crystal; case; theory; remark; result
gas-phase reaction MoO2Br2 + SiF(OSiH3)3 → MoO2BrF + SiBr(OSiH3)3; "second reactant: a molecular model of a fluoride; surface modeled: silica"; CCSD(T)//ωB97X-D3(BJ); not checked against measurements; ΔrH(298 K) 77.2 kJ mol⁻¹
gas-phase reaction Hf(MeCp)Et3 → Hf(MeCp)HEt2 + C2H4; -; r2SCAN-D4//PBE0-D3(BJ); not checked against measurements; ΔH_rxn at 298 K 120.3 kJ mol⁻¹
the gas-phase reaction SiI3OCH(CH2N(CH3)2)(CH3) → SiIOCH(CH2N(CH3)2)(CH3) + I2; -; r2SCAN-D4//PBE0-D3(BJ); not checked against measurements; ΔrH(298 K) 224.3 kJ mol⁻¹
the gas-phase reaction AlBr3 + NH3 → AlBr2(NH2) + HBr; -; PBE0-D3(BJ); not checked against measurements; "ΔH_rxn at 298 K 55.5 kJ mol⁻¹; ΔS_rxn at 298 K and 1 bar 6 J/(mol K)"
exchange reaction SiCl4(g) + Zn(C2H5)2(g) → SiCl3CH2CH3(g) + Zn(C2H5)Cl(g); -; PW6B95-D3(BJ)//ωB97X-D3(BJ); not checked against measurements; ΔrH(298 K) -103.4 kJ mol⁻¹
gas-phase reaction PH2(nPr) → PH3 + propene; -; ωB97M(2)//PBE0-D3(BJ); not checked against measurements; ΔH_rxn at 298 K 91.6 kJ mol⁻¹
the gas-phase reaction Ir(Me-amd)(cod) + NH3 → Ir(NH2)(cod) + HMe-amd; Me-amd: N,N'-dimethylacetamidinato, cod: 1,5-cyclooctadiene; PBE0-D3(BJ); "not checked against measurements; a species has a lower, rearranged form"; "ΔH_rxn at 298 K 150.6 kJ mol⁻¹; ΔS_rxn at 298 K and 1 bar 42 J/(mol K)"
gas-phase reaction Hf(MeCp)2Me(OMe) + HF → Hf(MeCp)MeF(OMe) + MeCpH; -; ωB97M-V//PBE0-D3(BJ); not checked against measurements; "ΔH_rxn at 298 K -41.6 kJ mol⁻¹; reaction Gibbs free energy at 298 K and 1 bar -62 kJ mol⁻¹; reaction Gibbs free energy at 500 K and 1 bar -76 kJ mol⁻¹; reaction Gibbs free energy at 700 K and 1 bar -89 kJ mol⁻¹"
the gas-phase reaction SeH(OiPr) → Se + iPrOH; -; r2SCAN-D4//PBE0-D3(BJ); not checked against measurements; ΔH_rxn at 298 K 104.0 kJ mol⁻¹
gas-phase reaction Sn(iPr)4 → SnH(iPr)3 + propene; -; r2SCAN-D4//PBE0-D3(BJ); not checked against measurements; ΔH_rxn at 298 K 90.6 kJ mol⁻¹
gas-phase reaction SiH3(NHEt) → SiH2 + EtNH2; -; r2SCAN-D4//PBE0-D3(BJ); not checked against measurements; ΔH_rxn at 298 K 291.4 kJ mol⁻¹
gas-phase reaction SiCl3(NHMe) → SiHCl3 + HN=CH2; -; r2SCAN-D4//PBE0-D3(BJ); not checked against measurements; ΔH_rxn at 298 K 187.9 kJ mol⁻¹
gas-phase reaction BEtCl2 → BHCl2 + C2H4; -; ωB97M-V//PBE0-D3(BJ); not checked against measurements; "ΔH_rxn at 298 K 146.5 kJ mol⁻¹; reaction Gibbs free energy at 298 K and 1 bar 102 kJ mol⁻¹; reaction Gibbs free energy at 500 K and 1 bar 72 kJ mol⁻¹; reaction Gibbs free energy at 700 K and 1 bar 42 kJ mol⁻¹"
the gas-phase reaction SnMe(NMe2)3 + NH3 → Sn(NH2)(NMe2)3 + CH4; -; r2SCAN-D4//PBE0-D3(BJ); not checked against measurements; ΔH_rxn at 298 K -22.3 kJ mol⁻¹
the gas-phase ligand exchange MoO2Br2 + Si2H6 → MoH(O)2Br + SiH3SiH2Br; -; PW6B95-D3(BJ)//ωB97X-D3(BJ); not checked against measurements; ΔrH(298 K) 52.2 kJ mol⁻¹
gas-phase reaction Al(CH3CH(CH2)CH3)2(dmap) → AlH(CH3CH(CH2)CH3)(dmap) + CH3C(CH2)CH3; dmap: 1-dimethylamino-2-propoxide; ωB97M-V//PBE0-D3(BJ); this method missed its lab check; ΔrH(298 K) 104.8 kJ mol⁻¹